DFT results

crystal, symmetry, method, calculated minimum direct energy gap [eV]
AsInPbCl₆, P312, HSE06, 2.903